With DFT-PBEsol, we obtain for ScIr3B (Pm-3m) a theoretical density of 15.24 g/cm3, a decomposition energy ΔE_d (compound minus competing phases) of 93 meV/atom and a DOS at the Fermi level of 0.42 per eV per atom.
With r²SCAN+rVV10, we obtain for P63/mmc Ti2InN(0001) on Fd-3m Si(100) a minimum distance across the interface d_min of 2.49 angstrom and an interface dipole of 0.248 eV.
With r²SCAN+rVV10 with HSE06 band edges, we obtain for trigonal GeO2 (10-10) deposited on orthorhombic MgB7 (011) a valence band offset E_v(GeO2) − E_v(MgB7) of -3.50 eV and a conduction band offset E_c(GeO2) − E_c(MgB7) of -0.219 eV.
Calculations on a TaN (10-10) [P-62m]/fcc Cu (110) junction, lattice match 3 with r²SCAN+rVV10 yield a minimum distance across the interface d_min of 1.92 angstrom.
With r²SCAN+rVV10, we obtain for a rhombohedral InSe (0001)/hexagonal WS2 (0001) junction a work of separation per unit area of 0.242 J/m², a minimum distance across the interface d_min of 3.36 angstrom and an interface dipole of 0.0802 eV.
With r²SCAN+rVV10, we obtain for a rhombohedral Y2C (0001)/hexagonal BaAgSb (10-10) junction, lattice match 2 a minimum distance across the interface d_min of 2.97 angstrom and an interface dipole of 0.473 eV.
With r²SCAN+rVV10, we obtain for Sn (100) deposited on SrHfO3 (001) (orthorhombic perovskite structure) (remark: this method failed a lab check: a work of adhesion's change between two substrates) an interface separation energy of 0.860 J/m², a metal–substrate work of adhesion W_a (not exceeding 2σ_metal) of 0.862 J/m² and a Young contact angle θ_Y of 63.2 degrees.
With r²SCAN+rVV10 with HSE06 band edges, we obtain for the monoclinic CuAl (001)/orthorhombic Sr3Sn2O7 (100) interface (remark: this method failed a lab check: a barrier's change between two metals on one substrate) a Schottky barrier Φ_n of -0.0154 eV and a Schottky barrier Φ_p of 4.15 eV.
With r²SCAN+rVV10 with HSE06 band edges, we obtain for the NbC (100)–ML HfS2 interface (remark: this method failed a lab check: a barrier's change between two contacts, against spectra) a Schottky barrier Φ_n of 0.261 eV and a Schottky barrier Φ_p of 1.79 eV.
Calculations on monolayer WSe2 stacked on monolayer HfSSe with HSE06 with r²SCAN's spin-orbit shift yield a calculated energy gap of HfSSe of 1.41 eV and a calculated energy gap of WSe2 of 1.72 eV.
Calculations on C2/m HgCdO2(010) on I-42d CuPN2(110) with r²SCAN+rVV10 yield a work of separation per unit area of 1.24 J/m², a minimum distance across the interface d_min of 1.56 angstrom and an interface dipole of -1.30 eV.
With DFT-HSE06, we obtain for rhombohedral Cd4 S3 Te1 (R3m, No. 160) a calculated smallest direct gap of 0.66 eV and a calculated band gap with SOC of 0.35 eV.
With HSE06 + SOC, we obtain for the junction between InGaAs (68.75% In) and InAlAs (56.25% In), (001) orientation, at the in-plane lattice constant of InP a conduction band offset E_c(In0.5625Al0.4375As) − E_c(In0.6875Ga0.3125As) of 0.548 eV, a valence band offset E_v(In0.6875Ga0.3125As) − E_v(In0.5625Al0.4375As) of 0.268 eV, a calculated energy gap of In0.6875Ga0.3125As of 0.477 eV and a calculated energy gap of In0.5625Al0.4375As of 1.29 eV.
Calculations on a hexagonal C (0001)/tetragonal ZnSiAs2 (110) junction with r²SCAN+rVV10 (remark: this method failed a lab check: work of separation) yield a work of separation per unit area of 0.249 J/m².
Calculations on the cubic YH2 (111)/monoclinic Te2O5 (001) interface with r²SCAN+rVV10 with HSE06 band edges (remark: this method failed a lab check: a barrier's change between two metals on one substrate) yield a Schottky barrier Φ_n of 0.679 eV and a Schottky barrier Φ_p of 2.66 eV.
With r²SCAN+rVV10 with HSE06 band edges, we obtain for pyrochlore La2Zr2O7 (110) deposited on cubic NaCl (110) a valence band offset E_v(La2Zr2O7) − E_v(NaCl) of 0.796 eV and a conduction band offset E_c(La2Zr2O7) − E_c(NaCl) of -0.343 eV.
With r²SCAN+rVV10 with HSE06 band edges, we obtain for pyrochlore Gd2Ti2O7 (110) deposited on γ-Sr2GeSe4 (010) (remark: 4f levels left out) a valence band offset E_v(Gd2Ti2O7) − E_v(Sr2GeSe4) of -2.27 eV and a conduction band offset E_c(Gd2Ti2O7) − E_c(Sr2GeSe4) of -0.414 eV.
With r²SCAN+rVV10, we obtain for a trigonal MgCl2 (0001)/cubic Ge (111) junction a work of separation per unit area of 0.242 J/m², a minimum distance across the interface d_min of 3.60 angstrom and an interface dipole of -0.570 eV.
Calculations on trigonal Se (10-10) deposited on tetragonal CuInS2 (110), lattice match 2 with r²SCAN+rVV10 with HSE06 band edges yield a valence band offset E_v(Se) − E_v(CuInS2) of 0.155 eV and a conduction band offset E_c(Se) − E_c(CuInS2) of 0.541 eV.
With r²SCAN+rVV10 with HSE06 band edges, we obtain for trigonal Ge2Sb2Te5 (0001) deposited on orthorhombic Au2O3 (010), lattice match 2 a valence band offset E_v(Ge2Sb2Te5) − E_v(Au2O3) of 1.06 eV and a conduction band offset E_c(Ge2Sb2Te5) − E_c(Au2O3) of -1.10 eV.
Calculations on a cubic GeTe (111)/trigonal SnS2 (0001) junction with r²SCAN+rVV10 yield a work of separation per unit area of 0.279 J/m², a minimum distance across the interface d_min of 2.78 angstrom and an interface dipole of -0.552 eV.
Calculations on IrLu on amorphous HfO2 with DFT-r2SCAN (remark: a learned potential made the glass; this method failed a lab check: effective work function on HfO₂) yield a WF_eff of 3.54 eV.
With r²SCAN+rVV10, we obtain for a fcc Au (111)/foordite SnNb2O6 (11-1) junction, lattice match 2 (remark: this method failed a lab check: work of separation) a work of separation per unit area of 0.600 J/m².
Calculations on the Re (0001)–ML PtTe2 interface with r²SCAN+rVV10 with HSE06 band edges (remark: this method failed a lab check: a barrier's change between two contacts, against spectra) yield a Schottky barrier Φ_n of 0.891 eV and a Schottky barrier Φ_p of -0.240 eV.
With r²SCAN+rVV10 with HSE06 band edges, we obtain for P42/mnm TiO2(110) on I4/mmm Sr4P2O(110) a valence band offset E_v(TiO2) − E_v(Sr4P2O) of -2.80 eV and a conduction band offset E_c(TiO2) − E_c(Sr4P2O) of -1.33 eV.
Calculations on tetragonal MgF2 (100) deposited on rhombohedral Al2O3 (01-12) with r²SCAN+rVV10 with HSE06 band edges yield a valence band offset E_v(MgF2) − E_v(Al2O3) of -2.38 eV and a conduction band offset E_c(MgF2) − E_c(Al2O3) of -0.940 eV.
Calculations on I-4 ZnAl2Se4(100) on R3m MoS2(0001) with r²SCAN+rVV10 with HSE06 band edges yield a valence band offset E_v(ZnAl2Se4) − E_v(MoS2) of -1.65 eV and a conduction band offset E_c(ZnAl2Se4) − E_c(MoS2) of 0.172 eV.
With r²SCAN+rVV10, we obtain for I4/mmm Sr2TiO4(001) on F-43m GaSb(100) a work of separation per unit area of 0.830 J/m², a minimum distance across the interface d_min of 1.90 angstrom and an interface dipole of -2.94 eV.
With r²SCAN+rVV10 with HSE06 band edges, we obtain for the B2 TiRe (110)/tetragonal AgInSe2 (110) interface (remark: this method failed a lab check: a barrier's change between two metals on one substrate) a Schottky barrier Φ_n of -0.402 eV and a Schottky barrier Φ_p of 1.28 eV.
Calculations on skutterudite CoSb3 (110) deposited on cubic C (110), lattice match 2 with r²SCAN+rVV10 with HSE06 band edges yield a valence band offset E_v(CoSb3) − E_v(C) of 1.01 eV and a conduction band offset E_c(CoSb3) − E_c(C) of -3.50 eV.
With r²SCAN+rVV10, we obtain for an orthorhombic CsCuO (010)/cubic Si (111) junction, lattice match 4 a minimum distance across the interface d_min of 3.65 angstrom.
Calculations on monoclinic HfSe3 (001) deposited on fluorite CaF2 (110) with r²SCAN+rVV10 with HSE06 band edges yield a valence band offset E_v(HfSe3) − E_v(CaF2) of 3.02 eV and a conduction band offset E_c(HfSe3) − E_c(CaF2) of -5.65 eV.